Relaxed structures from a DFT study of Pb on Al's site in YAl3N4 (Cm)

They can include metastable forms and reference structures, such as a clean host or a free molecule. Learned potentials proposed many of the starting structures, and made any amorphous part.

A periodic cell (Al26N36PbY9, charge +1), relaxed in r2SCAN with forces of up to 0.29 eV/Å left:
72
Lattice="0 -9.8123 0 9.1326 0 5.0285 -8.6343 -4.9061 5.0669" pbc="T T T"
Y 0.025 -0.003 0.015
N 0.153 -4.909 1.334
N 0.151 -8.175 1.371
N 0.152 -1.642 1.371
Al 1.898 -8.137 2.027
Al 1.898 -1.675 2.027
Al 1.863 -4.907 2.063
Al -1.402 -8.127 2.38
Al -1.335 -4.908 2.44
Al -1.4 -1.685 2.382
N -1.411 -9.813 3.303
N 4.735 -8.179 3.397
N -1.218 -6.547 3.428
N 4.716 -4.907 3.429
N -1.218 -3.268 3.426
N 4.736 -1.631 3.396
N -4.683 -9.811 3.939
N 1.423 -7.983 3.898
N 1.282 -4.906 3.931
N 1.421 -1.823 3.898
N -4.62 -6.537 3.972
N 7.2 -6.55 3.966
N -4.62 -3.275 3.971
N 7.202 -3.262 3.967
Al 6.333 -8.186 4.436
Al 6.333 -1.626 4.437
Al -5.521 -11.466 4.478
Pb 0.418 -9.809 4.522
Al -5.521 -8.159 4.477
Al 0.392 -6.482 4.46
Al -5.513 -4.907 4.47
Al 6.321 -4.906 4.47
Al 0.393 -3.329 4.458
Y -2.798 -9.809 5.047
Y 3.198 -4.91 5.028
Y -8.627 -11.455 5.065
Y -8.626 -8.173 5.065
Y 3.309 -8.15 5.066
Y -2.696 -6.545 5.057
Y -2.695 -3.271 5.057
Y 3.311 -1.664 5.062
N -2.543 -11.43 6.389
N 3.332 -9.815 6.378
N -2.544 -8.194 6.391
N 3.362 -6.521 6.395
N -2.544 -4.906 6.393
N 3.361 -3.297 6.395
N -5.785 -11.434 6.497
N -5.785 -8.192 6.497
N 5.984 -8.168 6.46
N 0.106 -6.545 6.504
N -5.816 -4.906 6.517
N 6.034 -4.907 6.5
N 0.107 -3.265 6.502
N 5.986 -1.646 6.461
N 0.107 -9.811 6.759
Al 5.052 -9.812 7.122
Al 5.058 -6.519 7.135
Al -0.848 -4.904 7.143
Al 5.058 -3.296 7.134
Al -0.881 -11.479 7.192
Al -0.881 -8.144 7.192
Al -4.026 -11.443 7.504
Al -4.026 -8.181 7.507
Al 1.879 -6.537 7.495
Al -4.034 -4.905 7.49
Al 1.879 -3.279 7.496
Al 1.946 -9.815 7.583
N 2.01 -11.475 8.501
N 2.009 -8.154 8.5
N 1.998 -4.908 8.485
N -1.401 -4.906 9.013

A periodic cell (Al26N36PbY9, charge -1), relaxed in r2SCAN with forces of up to 0.34 eV/Å left:
72
Lattice="0 -9.8123 0 9.1326 0 5.0285 -8.6343 -4.9061 5.0669" pbc="T T T"
Y 0.006 -9.811 0.101
N 0.143 -4.906 1.309
N 0.147 -8.145 1.421
N 0.141 -1.669 1.411
Al 1.91 -8.112 2.09
Al 1.851 -4.902 2.053
Al 1.899 -1.691 2.088
Al -1.506 -8.11 2.293
Al -1.507 -1.702 2.293
Al -1.324 -4.904 2.451
N -1.97 -9.812 2.862
N 4.726 -8.18 3.362
N -1.226 -6.566 3.419
N -1.229 -3.243 3.419
N 4.722 -1.632 3.367
N 4.715 -4.908 3.45
N 1.551 -7.921 3.935
N 1.222 -4.895 3.908
N 1.519 -1.853 3.935
N -4.661 -9.811 4.038
N 7.188 -6.554 3.985
N -4.591 -6.52 3.989
N -4.594 -3.292 3.985
N 7.186 -3.26 3.984
Al 6.311 -8.166 4.412
Al 0.416 -6.516 4.44
Al 0.41 -3.282 4.444
Al 6.307 -1.649 4.415
Al -5.48 -11.464 4.519
Al -5.481 -8.161 4.521
Al -5.515 -4.907 4.502
Al 6.316 -4.908 4.494
Pb 0.354 -9.789 4.552
Y -2.674 -9.815 4.971
Y 3.133 -4.92 4.986
Y -2.67 -13.073 5.078
Y 3.394 -8.174 5.146
Y -2.665 -6.558 5.081
Y 3.376 -1.648 5.137
N 5.892 -8.031 6.334
N 5.891 -1.787 6.335
N -2.52 -11.405 6.393
N -2.524 -8.226 6.396
N 3.324 -6.471 6.417
N -2.54 -4.91 6.405
N 3.318 -3.355 6.407
N -5.78 -11.424 6.511
N 3.433 -9.822 6.492
N -5.783 -8.196 6.516
N 0.1 -6.552 6.531
N -5.831 -4.905 6.521
N 6.041 -4.907 6.52
N 0.1 -3.263 6.531
N 0.176 -9.817 7.038
Al 5.029 -6.475 7.126
Al 5.025 -3.339 7.122
Al -0.851 -11.426 7.232
Al 5.264 -9.818 7.197
Al -0.854 -8.206 7.232
Al -0.845 -4.908 7.165
Al -4.021 -11.43 7.497
Al -4.023 -8.196 7.5
Al 1.868 -6.528 7.527
Al -4.056 -4.907 7.482
Al 1.869 -3.292 7.527
Al 1.989 -9.818 7.65
N 2.07 -11.514 8.549
N 2.07 -8.121 8.547
N 1.973 -4.91 8.546
N -1.404 -4.908 9.037
Y 0.514 -11.46 10.072
Y 0.512 -8.166 10.068

A periodic cell (Al26N36PbY9, charge -3), relaxed in r2SCAN with forces of up to 0.21 eV/Å left:
72
Lattice="0 -9.8123 0 9.1326 0 5.0285 -8.6343 -4.9061 5.0669" pbc="T T T"
Y -0.017 -9.821 0.072
N 0.143 -8.098 1.311
N 0.113 -4.916 1.259
N 0.139 -1.735 1.302
Al 1.878 -8.083 2.035
Al 1.82 -4.912 2.016
Al 1.869 -1.741 2.036
Al -1.462 -8.111 2.264
Al -1.462 -1.725 2.262
Al -1.362 -4.915 2.401
N -1.885 -9.824 2.791
N 4.666 -8.2 3.389
N -1.268 -6.558 3.388
N -1.272 -3.273 3.392
N 4.659 -1.633 3.394
N 4.666 -4.918 3.453
N 1.55 -7.782 3.815
N 1.516 -2.01 3.816
N 1.157 -4.904 3.87
N 7.18 -9.821 3.988
N 7.09 -6.585 4.018
N -4.58 -6.517 3.98
N -4.583 -3.312 3.974
N 7.083 -3.243 4.014
N -4.509 -9.821 4.12
Al 0.375 -6.524 4.356
Al 0.37 -3.292 4.364
Al -5.415 -11.439 4.513
Al -5.415 -8.203 4.519
Al 6.245 -8.182 4.462
Al -5.516 -4.915 4.496
Al 6.256 -4.915 4.509
Al 6.24 -1.647 4.464
Pb 0.66 -9.797 4.861
Y -2.446 -9.821 4.953
Y 3.065 -4.925 4.961
Y -2.676 -13.072 5.078
Y 3.262 -11.386 5.149
Y -2.669 -6.573 5.077
Y 3.279 -8.257 5.155
N -2.562 -11.407 6.405
N -2.567 -8.236 6.406
N 5.928 -8.016 6.364
N 3.308 -6.488 6.385
N -2.577 -4.917 6.411
N 3.304 -3.349 6.373
N 5.928 -1.819 6.364
N -5.778 -11.42 6.473
N -5.78 -8.218 6.48
N -5.854 -4.913 6.489
N 6.003 -4.915 6.508
N 0.068 -13.073 6.585
N 3.632 -9.826 6.607
N 0.07 -6.566 6.587
Al 5.015 -6.5 7.105
Al 5.01 -3.332 7.099
Al 5.362 -9.825 7.237
Al -0.882 -4.915 7.192
Al -0.926 -11.425 7.286
Al -0.929 -8.217 7.283
Al -4.065 -11.439 7.503
N 0.094 -9.821 7.457
Al -4.067 -8.206 7.505
Al 1.879 -6.543 7.528
Al -4.106 -4.917 7.492
Al 1.879 -3.295 7.524
Al 2.033 -9.823 7.606
N 2.151 -11.521 8.525
N 2.152 -8.13 8.53
N 1.978 -4.917 8.535
Y 0.494 -11.423 9.944
Y 0.488 -8.223 9.94

A periodic cell (Al26N36PbY9, charge -2, atomic moments summing to 0.6 μB), relaxed in r2SCAN with forces of up to 0.35 eV/Å left:
72
Lattice="0 -9.8123 0 9.1326 0 5.0285 -8.6343 -4.9061 5.0669" pbc="T T T"
Y -0.01 -9.821 0.084
N 0.123 -4.916 1.283
N 0.136 -1.714 1.344
N 0.142 -8.119 1.352
Al 1.889 -8.089 2.049
Al 1.832 -4.912 2.033
Al 1.879 -1.731 2.049
Al -1.478 -8.115 2.28
Al -1.481 -1.716 2.277
Al -1.35 -4.914 2.423
N -1.905 -9.822 2.829
N 4.688 -8.193 3.38
N -1.257 -6.564 3.404
N 4.685 -4.916 3.448
N -1.261 -3.263 3.404
N 4.682 -1.635 3.382
N 1.549 -7.801 3.847
N 1.513 -1.982 3.849
N 1.187 -4.902 3.886
N 7.127 -6.577 4.007
N -4.59 -6.522 3.98
N -4.593 -3.307 3.975
N 7.123 -3.255 4.005
N 7.198 -0.011 3.977
N -4.574 -9.819 4.079
Al 6.27 -8.182 4.442
Al 0.385 -6.508 4.398
Al 0.38 -3.305 4.402
Al 6.265 -1.652 4.443
Al -5.445 -11.456 4.519
Al -5.446 -8.185 4.524
Al -5.519 -4.915 4.493
Al 6.274 -4.916 4.504
Pb 0.568 -9.794 4.72
Y -2.543 -9.822 4.956
Y 3.091 -4.928 4.969
Y -2.683 -13.08 5.078
Y 3.289 -11.419 5.133
Y 3.304 -8.23 5.139
Y -2.677 -6.567 5.08
N -2.54 -11.412 6.398
N -2.544 -8.233 6.401
N 5.906 -8.04 6.354
N 3.314 -6.493 6.39
N -2.566 -4.917 6.409
N 3.307 -3.349 6.379
N 5.904 -1.795 6.354
N -5.774 -11.422 6.485
N -5.778 -8.214 6.491
N -5.85 -4.913 6.501
N 6.014 -4.915 6.512
N 3.519 -9.83 6.565
N 0.082 -6.566 6.552
N 0.08 -3.266 6.551
Al 5.017 -6.499 7.11
Al 5.011 -3.333 7.105
Al 5.304 -9.825 7.216
Al -0.87 -4.917 7.178
Al -0.894 -11.436 7.268
N 0.136 -9.826 7.275
Al -0.897 -8.212 7.267
Al -4.045 -11.437 7.497
Al -4.047 -8.205 7.5
Al 1.878 -6.539 7.524
Al -4.089 -4.914 7.486
Al 1.876 -3.296 7.522
Al 2.018 -9.824 7.661
N 2.113 -11.527 8.546
N 2.114 -8.123 8.546
N 1.971 -4.917 8.533
Y 0.494 -11.441 10.002
Y 0.492 -8.204 9.998

A periodic cell (Al26N36PbY9, atomic moments summing to 0.7 μB), relaxed in r2SCAN with forces of up to 0.13 eV/Å left:
72
Lattice="0 -9.8123 0 9.1326 0 5.0285 -8.6343 -4.9061 5.0669" pbc="T T T"
Y 0.028 -9.811 0.041
N 0.154 -4.908 1.326
N 0.152 -8.151 1.373
N 0.153 -1.661 1.368
Al 1.9 -8.122 2.046
Al 1.898 -1.684 2.045
Al 1.863 -4.905 2.059
Al -1.433 -8.125 2.346
Al -1.429 -1.695 2.345
Al -1.328 -4.91 2.445
N -1.583 -9.817 3.147
N 4.725 -8.188 3.393
N -1.221 -6.556 3.421
N 4.71 -4.909 3.443
N -1.22 -3.264 3.421
N 4.726 -1.63 3.393
N 1.474 -7.941 3.889
N 1.257 -4.9 3.921
N 1.466 -1.853 3.89
N -4.67 -9.81 3.969
N 7.17 -6.559 3.997
N -4.598 -6.526 3.982
N -4.597 -3.283 3.979
N 7.172 -3.252 3.996
Al 6.314 -8.187 4.446
Al 0.403 -6.497 4.447
Al 0.403 -3.305 4.447
Al 6.315 -1.624 4.445
Al -5.492 -11.471 4.505
Al -5.494 -8.152 4.505
Al -5.507 -4.904 4.487
Al 6.307 -4.905 4.494
Pb 0.348 -9.803 4.558
Y -2.751 -9.815 5.03
Y 3.171 -4.909 5.014
Y 3.317 -8.167 5.085
Y -2.672 -6.545 5.07
Y -2.672 -3.268 5.068
Y 3.316 -1.651 5.081
N -2.539 -11.425 6.403
N 3.349 -9.817 6.427
N -2.54 -8.202 6.403
N 5.945 -8.136 6.431
N 3.348 -6.505 6.405
N -2.544 -4.906 6.408
N 3.348 -3.313 6.402
N 5.946 -1.678 6.43
N -5.772 -11.426 6.503
N -5.775 -8.195 6.502
N 0.103 -6.55 6.523
N -5.824 -4.904 6.511
N 6.036 -4.907 6.515
N 0.102 -3.26 6.523
N 0.116 -9.812 7.002
Al 5.047 -6.507 7.135
Al 5.048 -3.306 7.133
Al -0.883 -11.457 7.231
Al 5.103 -9.813 7.153
Al -0.883 -8.166 7.23
Al -0.846 -4.905 7.158
Al -4.028 -11.443 7.514
Al -4.029 -8.186 7.514
Al 1.876 -6.536 7.514
Al -4.052 -4.909 7.488
Al 1.877 -3.285 7.513
Al 1.957 -9.818 7.637
N 2.054 -11.501 8.532
N 2.052 -8.134 8.532
N 1.999 -4.91 8.507
N -1.402 -4.905 9.031
Y 0.504 -11.45 10.073
Y 0.505 -8.177 10.075

A periodic cell (Al26N36PbY9, charge +1), relaxed in r2SCAN with forces of up to 0.18 eV/Å left:
72
Lattice="0 -9.8123 0 9.1326 0 5.0285 -8.6343 -4.9061 5.0669" pbc="T T T"
N 0.096 -8.157 1.318
N 0.096 -1.658 1.316
N 0.168 -4.908 1.351
Al 1.768 -8.129 2.078
Al 1.857 -4.908 2.099
Al 1.767 -1.685 2.077
Al -1.319 -4.908 2.442
Al -1.344 -8.175 2.456
Al -1.344 -1.641 2.455
N -1.211 -9.814 3.433
N -1.192 -6.54 3.431
N 4.735 -4.908 3.422
N -1.191 -3.274 3.429
N 4.752 -7.991 3.563
N 4.751 -1.827 3.562
N 1.28 -8.178 3.937
N 1.282 -1.636 3.936
N -4.616 -9.813 3.982
N -4.644 -6.526 3.967
N 1.306 -4.908 3.966
N -4.643 -3.288 3.968
Al -5.564 -4.907 4.403
Al -5.511 -11.45 4.474
Al 0.397 -9.814 4.453
Al -5.513 -8.178 4.472
Al 6.378 -8.136 4.537
Al 0.409 -6.536 4.468
Al 6.344 -4.907 4.455
Al 0.41 -3.28 4.467
Al 6.377 -1.678 4.537
Y -8.599 -11.429 5.046
Y -8.6 -8.2 5.046
Y -2.696 -6.571 4.997
Y 3.244 -4.912 5.031
Y -2.694 -3.252 4.998
Y 9.132 -0.001 5.028
Y 3.174 -11.472 5.083
Y -2.684 -9.814 5.061
Y 3.171 -8.161 5.084
N -2.406 -4.913 6.303
N -2.562 -11.473 6.395
N 3.381 -9.817 6.386
N -2.562 -8.16 6.395
N 3.366 -6.529 6.396
N -6.042 -4.906 6.415
N 3.366 -3.292 6.397
N -5.816 -11.457 6.528
N 0.11 -9.815 6.497
N -5.817 -8.17 6.527
N 6.037 -8.172 6.528
N 0.135 -6.557 6.508
N 6.038 -4.907 6.497
N 0.135 -3.259 6.507
N 6.036 -1.642 6.528
Al -0.85 -11.454 7.138
Al 5.075 -9.813 7.14
Al -0.851 -8.175 7.137
Al 5.069 -6.536 7.122
Al 5.069 -3.279 7.121
Al -0.762 -4.908 7.15
Al -4.043 -11.393 7.492
Al 1.887 -9.815 7.487
Al -4.045 -8.238 7.491
Al 1.878 -6.551 7.486
Pb -4.096 -4.907 7.529
Al 1.878 -3.267 7.487
N 1.953 -4.91 8.446
N 2.023 -11.446 8.463
N 2.021 -8.184 8.463
N -1.391 -11.434 9.013
N -1.392 -8.191 9.013
N -1.458 -4.907 9.009

A periodic cell (Al26N36PbY9, charge -1), relaxed in r2SCAN with forces of up to 0.13 eV/Å left:
72
Lattice="0 -9.8123 0 9.1326 0 5.0285 -8.6343 -4.9061 5.0669" pbc="T T T"
Y 0.052 -9.819 0.049
N 0.012 -8.114 1.326
N 0.01 -1.713 1.325
N 0.161 -4.912 1.401
Al 1.727 -8.18 2.024
Al 1.726 -1.643 2.021
Al 1.866 -4.909 2.118
Al -1.378 -8.157 2.494
Al -1.348 -4.91 2.462
Al -1.379 -1.663 2.493
Pb 4.426 -9.806 2.635
N -1.222 -9.816 3.45
N 4.772 -4.903 3.376
N -1.224 -6.523 3.478
N -1.224 -3.298 3.48
N 4.827 -7.761 3.742
N 4.822 -2.033 3.726
N 1.25 -8.175 3.906
N 1.251 -1.641 3.904
N -4.629 -9.813 3.99
N 7.187 -9.808 4.002
N -4.662 -6.518 3.965
N 1.333 -4.908 3.99
N -4.664 -3.297 3.964
Al 0.39 -9.814 4.446
Al -5.641 -4.909 4.388
Al 6.371 -4.904 4.419
Al -5.515 -11.46 4.467
Al -5.516 -8.167 4.469
Al 0.398 -6.533 4.477
Al 0.399 -3.284 4.477
Al 6.41 -8.093 4.585
Al 6.406 -1.712 4.579
Y 3.18 -8.166 5.033
Y 3.316 -4.911 5.017
Y 3.179 -1.649 5.03
Y -8.56 -11.407 5.059
Y -2.696 -9.813 5.066
Y -8.566 -8.23 5.056
Y -2.732 -6.519 5.061
Y -2.734 -3.291 5.061
N -6.324 -4.914 6.185
N -2.545 -11.465 6.391
N 3.395 -9.815 6.377
N -2.547 -8.16 6.389
N 3.341 -6.534 6.391
N -2.451 -4.905 6.401
N 3.343 -3.284 6.386
N -5.828 -11.472 6.519
N 0.127 -9.812 6.48
N -5.828 -8.16 6.52
N 0.113 -6.562 6.5
N 6.016 -4.906 6.484
N 0.114 -3.248 6.499
N 6.032 -8.166 6.59
N 6.03 -1.647 6.587
Al -0.834 -11.445 7.135
Al 5.069 -9.813 7.145
Al -0.837 -8.175 7.134
Al 5.04 -6.545 7.128
Al 5.039 -3.269 7.126
Al -0.793 -4.904 7.2
Al -4.012 -11.393 7.524
Al 1.905 -9.813 7.471
Al -4.016 -8.229 7.521
Al 1.851 -6.546 7.453
Al 1.851 -3.267 7.452
N 2.029 -11.446 8.446
N 2.027 -8.179 8.448
N 1.891 -4.906 8.371
N -1.305 -11.399 9.009
N -1.313 -8.215 9.008

A periodic cell (Al26N36PbY9, charge -3), relaxed in r2SCAN with forces of up to 0.38 eV/Å left:
72
Lattice="0 -9.8123 0 9.1326 0 5.0285 -8.6343 -4.9061 5.0669" pbc="T T T"
N -0.033 -8.134 1.285
N -0.035 -1.702 1.286
N 0.13 -4.918 1.439
Al 1.652 -8.201 2.062
Al 1.652 -1.634 2.059
Al 1.837 -4.917 2.161
Pb 4.247 -9.818 2.528
Al -1.428 -8.187 2.458
Al -1.424 -4.916 2.469
Al -1.429 -1.645 2.458
N -1.263 -9.822 3.423
N -1.397 -6.593 3.397
N 4.753 -4.914 3.369
N -1.399 -3.24 3.395
N 4.804 -7.783 3.687
N 4.798 -2.035 3.68
N 1.12 -8.135 3.921
N 1.121 -1.691 3.916
N -4.576 -9.818 3.992
N -4.653 -6.526 3.968
N 1.321 -4.915 4.006
N -4.655 -3.298 3.967
Al 0.35 -9.821 4.431
Al -5.628 -4.916 4.414
Al 6.347 -4.914 4.433
Al -5.474 -11.454 4.513
Al -5.475 -8.184 4.516
Al 6.389 -8.126 4.505
Al 6.385 -1.7 4.502
Al 0.178 -6.375 4.605
Al 0.172 -3.46 4.607
Y 3.109 -8.191 4.944
Y 3.106 -1.636 4.949
Y -8.574 -11.401 5.075
Y -2.656 -9.822 5.078
Y -8.578 -8.247 5.074
Y -8.589 -4.916 5.057
Y 3.296 -4.92 5.056
Y -2.745 -6.413 5.168
Y -2.75 -3.422 5.168
N -1.159 -4.912 5.428
N -6.435 -4.919 6.15
N -2.509 -11.514 6.39
N 3.353 -9.82 6.355
N -2.51 -8.134 6.392
N 3.407 -6.588 6.377
N 5.995 -4.914 6.445
N 3.404 -3.25 6.371
N -5.836 -11.476 6.536
N 0.12 -9.822 6.52
N -5.837 -8.171 6.537
N 6.023 -8.221 6.504
N 6.018 -1.61 6.504
N 0.29 -12.928 6.655
N 0.288 -6.718 6.653
Al 5.045 -9.82 7.097
Al 5.09 -6.582 7.121
Al -0.466 -4.916 7.116
Al 5.086 -3.248 7.12
Al -0.792 -11.446 7.166
Al -0.794 -8.198 7.165
Al -4.015 -11.404 7.509
Al 1.924 -9.82 7.496
Al -4.019 -8.237 7.509
Al 1.975 -6.623 7.505
Al 1.975 -3.209 7.507
N 1.937 -4.916 8.341
N 2.087 -11.414 8.527
N 2.086 -8.226 8.529
N -1.435 -4.914 8.879
N -1.323 -11.397 9.021
N -1.328 -8.239 9.021

A periodic cell (Al26N36PbY9, charge -2, atomic moments summing to 0.6 μB), relaxed in r2SCAN with forces of up to 0.21 eV/Å left:
72
Lattice="0 -9.8123 0 9.1326 0 5.0285 -8.6343 -4.9061 5.0669" pbc="T T T"
N -0.014 -8.141 1.277
N -0.015 -1.689 1.279
N 0.126 -4.916 1.421
Al 1.659 -8.175 2.066
Al 1.828 -4.915 2.15
Al 1.658 -1.653 2.066
Al -1.422 -8.195 2.439
Al -1.422 -1.635 2.441
Al -1.412 -4.915 2.464
N -1.261 -9.82 3.418
N -1.372 -6.604 3.377
N 4.732 -4.917 3.389
N -1.37 -3.227 3.377
N 4.761 -7.88 3.627
N 4.758 -1.954 3.63
N 1.148 -8.144 3.921
N 1.148 -1.679 3.92
N -4.573 -9.818 3.997
N -4.653 -6.526 3.98
N 1.301 -4.914 3.996
N -4.655 -3.299 3.98
Al 0.355 -9.819 4.427
Al -5.614 -4.915 4.437
Al 6.33 -4.915 4.445
Al -5.478 -11.449 4.524
Al -5.479 -8.191 4.525
Al 6.363 -8.14 4.5
Al 6.363 -1.692 4.5
Al 0.185 -6.38 4.599
Al 0.181 -3.452 4.6
Y 3.102 -8.18 4.992
Y 3.098 -1.65 4.996
Y -8.598 -11.402 5.063
Y -2.65 -9.822 5.084
Y -8.599 -8.241 5.064
Y -2.718 -6.436 5.116
Y -8.603 -4.915 5.053
Y 3.261 -4.917 5.06
Y -2.721 -3.398 5.116
N -1.178 -4.914 5.424
N -6.35 -4.915 6.254
N -2.522 -11.519 6.397
N 3.349 -9.821 6.366
N -2.523 -8.128 6.4
N 3.403 -6.577 6.385
N 3.403 -3.258 6.384
N -5.838 -11.468 6.544
N 0.108 -9.821 6.526
N -5.838 -8.175 6.545
N 6.013 -8.216 6.492
N 5.998 -4.914 6.458
N 6.011 -1.614 6.495
N 0.29 -12.94 6.662
N 0.291 -6.705 6.658
Al 5.045 -9.82 7.106
Al 5.088 -6.572 7.128
Al -0.482 -4.916 7.104
Al 5.087 -3.257 7.128
Al -0.805 -11.452 7.169
Al -0.805 -8.191 7.169
Al 1.974 -13.024 7.529
Al -4.034 -11.41 7.505
Al 1.914 -9.821 7.508
Al -4.036 -8.236 7.506
Al 1.974 -6.621 7.528
Pb -4.19 -4.919 7.456
N 1.958 -4.917 8.386
N 2.082 -11.414 8.536
N 2.081 -8.228 8.538
N -1.444 -4.918 8.88
N -1.37 -11.415 9.025
N -1.37 -8.227 9.025

A periodic cell (Al26N36PbY9, atomic moments summing to 0.7 μB), relaxed in r2SCAN with forces of up to 0.13 eV/Å left:
72
Lattice="0 -9.8123 0 9.1326 0 5.0285 -8.6343 -4.9061 5.0669" pbc="T T T"
N 0.047 -8.129 1.311
N 0.047 -1.696 1.311
N 0.167 -4.912 1.369
Al 1.743 -8.148 2.034
Al 1.744 -1.672 2.033
Al 1.866 -4.91 2.095
Al -1.33 -4.914 2.447
Pb 4.473 -9.821 2.527
Al -1.361 -8.17 2.469
Al -1.36 -1.658 2.469
N -1.201 -9.82 3.429
N -1.201 -6.537 3.446
N 4.757 -4.915 3.394
N -1.2 -3.291 3.448
N 4.812 -7.884 3.64
N 4.809 -1.95 3.646
N 1.275 -8.176 3.907
N 1.274 -1.639 3.905
N -4.612 -9.815 3.976
N -4.643 -6.522 3.956
N 1.324 -4.908 3.965
N -4.645 -3.294 3.956
N 7.21 -0.005 3.97
Al 0.406 -9.814 4.439
Al -5.595 -4.909 4.381
Al 6.36 -4.909 4.433
Al -5.502 -11.456 4.465
Al -5.501 -8.174 4.463
Al 0.41 -6.535 4.465
Al 0.409 -3.282 4.465
Al 6.415 -8.126 4.553
Al 6.415 -1.695 4.554
Y -8.578 -11.415 5.036
Y -2.675 -9.819 5.044
Y -8.576 -8.222 5.036
Y 3.187 -8.166 5.048
Y -2.7 -6.548 5.022
Y 3.279 -4.908 5.017
Y -2.702 -3.278 5.022
Y 3.184 -1.656 5.048
Y -8.581 -4.912 5.088
N -6.215 -4.909 6.265
N -2.399 -4.913 6.338
N -2.543 -11.468 6.381
N 3.396 -9.816 6.374
N -2.544 -8.169 6.384
N 3.362 -6.533 6.385
N 3.365 -3.284 6.388
N -5.815 -11.466 6.516
N 0.132 -9.816 6.478
N -5.813 -8.167 6.515
N 6.039 -8.171 6.549
N 0.136 -6.568 6.492
N 6.034 -4.909 6.481
N 0.136 -3.252 6.492
N 6.04 -1.646 6.55
Al -0.833 -11.45 7.123
Al 5.081 -9.816 7.134
Al -0.833 -8.182 7.123
Al 5.063 -6.54 7.117
Al 5.066 -3.276 7.117
Al -0.756 -4.91 7.172
Al -4.019 -11.4 7.493
Al 1.905 -9.819 7.472
Al -4.021 -8.24 7.494
Al 1.871 -6.558 7.462
Al 1.871 -3.268 7.462
N 2.038 -11.451 8.448
N 2.039 -8.187 8.447
N 1.928 -4.913 8.391
N -1.349 -11.419 8.998
N -1.347 -8.212 8.998

A periodic cell (Al26N36PbY9, charge +1), relaxed in r2SCAN with forces of up to 0.24 eV/Å left:
72
Lattice="0 -9.8123 0 9.1326 0 5.0285 -8.6343 -4.9061 5.0669" pbc="T T T"
Y 0.034 -9.816 0.046
N 0.141 -8.162 1.348
N 0.154 -4.907 1.338
N 0.14 -1.654 1.349
Al 1.848 -8.169 2.076
Al 1.86 -4.906 2.073
Al 1.847 -1.644 2.077
Al -1.346 -8.177 2.448
Al -1.33 -4.907 2.443
Al -1.348 -1.635 2.447
N -1.225 -9.813 3.43
N 4.699 -8.183 3.44
N -1.214 -6.539 3.43
N 4.718 -4.908 3.412
N -1.217 -3.274 3.429
N 4.699 -1.631 3.441
N 1.287 -8.19 3.924
N -4.686 -6.542 3.947
N 1.275 -4.906 3.943
N -4.687 -3.27 3.945
N 1.286 -1.623 3.925
N -4.619 -9.812 3.984
N 7.132 -9.809 4.168
Al 0.394 -9.812 4.438
Al 0.413 -6.569 4.397
Al 0.411 -3.246 4.396
Al -5.526 -11.43 4.498
Al -5.525 -8.196 4.5
Al 6.272 -8.133 4.528
Al -5.54 -4.906 4.476
Al 6.318 -4.908 4.455
Al 6.276 -1.678 4.524
Y -2.762 -13.049 4.986
Y 3.19 -11.443 5.043
Y 3.191 -8.187 5.044
Y -2.757 -6.579 4.99
Y 3.209 -4.912 5.018
Y -2.694 -9.817 5.065
N -2.757 -4.908 6.315
N 0.228 -12.914 6.441
N -2.553 -11.475 6.397
N 3.357 -9.815 6.396
N -2.554 -8.158 6.396
N 0.235 -6.717 6.438
N 3.391 -6.539 6.358
N 3.39 -3.28 6.357
N -5.812 -11.451 6.524
N 0.109 -9.813 6.506
N -5.811 -8.174 6.526
N 6.015 -8.164 6.528
N -5.868 -4.906 6.498
N 6.038 -4.907 6.496
N 6.017 -1.648 6.523
Al -0.858 -11.394 7.136
Al 5.057 -9.813 7.143
Al -0.858 -8.229 7.135
Al 5.069 -6.533 7.116
Al 5.069 -3.279 7.113
Pb -0.796 -4.921 7.163
Al -4.041 -11.458 7.508
Al 1.881 -9.813 7.504
Al -4.039 -8.17 7.509
Al 1.974 -6.583 7.513
Al -4.143 -4.907 7.524
Al 1.973 -3.233 7.513
N 1.966 -4.907 8.443
N 2.01 -11.435 8.496
N 2.012 -8.193 8.496
N -1.434 -11.455 9.005
N -1.433 -8.172 9.005
Y 0.496 -11.444 10.088
Y 0.497 -8.18 10.085

A periodic cell (Al26N36PbY9, charge -1), relaxed in r2SCAN with forces of up to 0.28 eV/Å left:
72
Lattice="0 -9.8123 0 9.1326 0 5.0285 -8.6343 -4.9061 5.0669" pbc="T T T"
N 0.077 -8.135 1.323
N 0.173 -4.906 1.338
N 0.075 -1.679 1.322
N 2.5 -9.812 1.541
Al 1.755 -8.153 2.096
Al 1.867 -4.906 2.089
Al 1.754 -1.658 2.092
Al 4.29 -9.812 2.423
Al -1.364 -8.173 2.449
Al -1.365 -1.639 2.45
Al -1.295 -4.907 2.466
N -1.236 -9.812 3.45
N 4.71 -8.221 3.438
N -1.186 -6.536 3.444
N 4.72 -4.907 3.412
N -1.189 -3.276 3.442
N 4.707 -1.59 3.44
N -4.636 -12.983 3.895
N 1.272 -8.192 3.932
N -4.642 -6.643 3.892
N 1.269 -1.617 3.928
N -4.587 -9.812 4.003
N 1.283 -4.904 3.957
N 7.206 -9.813 4.164
Al 0.391 -9.811 4.449
Al -5.499 -11.422 4.492
Al -5.503 -8.205 4.494
Al 6.31 -8.184 4.516
Al 0.428 -6.577 4.465
Al 6.326 -4.907 4.453
Al 0.428 -3.235 4.463
Al 6.308 -1.629 4.517
Al -5.288 -4.907 4.665
Y -2.746 -13.067 5.007
Y 3.177 -11.449 5.043
Y 3.184 -8.19 5.042
Y -2.753 -6.564 5.003
Y 3.217 -4.911 5.023
Y -2.678 -9.816 5.117
Y -8.496 -4.908 5.075
N -3.685 -4.909 5.846
N 3.434 -6.549 6.333
N 3.436 -3.276 6.337
N -2.526 -11.491 6.432
N 3.368 -9.819 6.397
N -2.528 -8.139 6.43
N 0.373 -12.829 6.453
N -5.811 -11.46 6.546
N 0.116 -9.812 6.513
N -5.811 -8.164 6.547
N 6.022 -8.18 6.52
N 0.369 -6.794 6.458
N 6.073 -4.908 6.502
N 6.025 -1.634 6.519
Pb -0.916 -4.908 6.988
Al -0.798 -11.423 7.132
Al -0.8 -8.202 7.132
Al 5.095 -6.555 7.112
Al 5.098 -3.261 7.114
Al 5.068 -9.813 7.152
Al -4.028 -11.482 7.524
Al 1.889 -9.816 7.504
Al -4.027 -8.144 7.525
Al 2.028 -6.568 7.532
Al 2.029 -3.251 7.532
N 2.037 -11.422 8.512
N 2.035 -8.211 8.512
N 2.13 -4.91 8.482
N -1.433 -11.456 9.01
N -1.437 -8.168 9.008
Y 0.499 -11.434 10.071
Y 0.495 -8.19 10.069
